Calculated properties

- PdTeSe (space group P3m1): r²SCAN+rVV10 reflectance at 450 nm 73 %, reflectance at 550 nm 76 %, reflectance at 633 nm 75 %, reflectance at 650 nm 75 %
- SnNiCe (space group P6_3/mmc): DFT (r2SCAN) Ce 5d orbital occupancy per atom 2.3, occupied Ce 5d band center relative to the Fermi level -2.21 eV, Ce 4f orbital occupancy per atom 1.1, occupied Ce 4f band center relative to the Fermi level -0.31 eV, Ni 3d orbital occupancy per atom 8.9, occupied Ni 3d band center relative to the Fermi level -1.52 eV
- C14H23NO2 (space group P-1): r²SCAN+rVV10 d_NN(H–O) 0.98 angstrom, d_NN(C–H) 1.09 angstrom, d_NN(C–O) 1.25 angstrom, d_NN(C–N) 1.34 angstrom
- Cs2V2O6·H2O (space group Pbcm): DFT (r2SCAN) bulk/shear modulus ratio 2.45, compressional wave velocity 3.23 km/s, transverse wave speed c_T 1.66 km/s, mean acoustic wave velocity 1.86 km/s, Θ_D 211 K, κ_min 0.53 W/m-K
- AlPaVO6 (space group P312): DFT (r2SCAN) electron effective mass m_n* (density of states) 6.8 m₀, effective density of states for electrons at T = 300 K 4.4e+20 cm⁻³, energy distance to the next-lowest conduction band with the same spin orientation 0.00 eV, E_CBM(opposite spin) − E_CBM 0.55 eV, hole effective mass m_p* 6.7 m₀, DOS effective mass m*_DOS (holes) 3.3 m₀
- PtSc4C2 (space group Cmcm): DFT (r2SCAN) stiffness matrix element C44 41.7 GPa, stiffness matrix element C55 53.6 GPa, stiffness matrix element C66 78.9 GPa
- CuPd3Nb2 (space group P4/mmm): DFT (r2SCAN) avg. Bader vol. (Nb) 14.2 Å3, avg. Bader vol. (Pd) 17.1 Å3, avg. Bader vol. (Cu) 11.4 Å3
- Os2BaO8 (space group C2/m): r²SCAN+rVV10 electron effective mass 2.60 m₀
- CePbLi2Br8 (space group P-1): r²SCAN+rVV10 main component V_zz of the EFG tensor at Ce 7.93 ×10²¹ V/m², η of the EFG at Ce 0.50
- La2Pd3Zn (space group Fmmm): DFT (r2SCAN) d_NN(Pd–Zn) 2.50 angstrom, d_NN(La–Pd) 3.13 angstrom
- Sn2Pt2VSc (space group Pmn2_1): DFT (r2SCAN) m_h* along a 1.7 m₀, hole mass parallel to the c-axis 3.1 m₀, b-axis hole effective mass 3.9 m₀
- V5P3N (space group P6_3/mcm): DFT (r2SCAN) critical temperature for antiferromagnetic order 97 K, molecular-field ordering temperature 129 K, paramagnetic Curie–Weiss temperature 17 K, magnon energy bandwidth 103 meV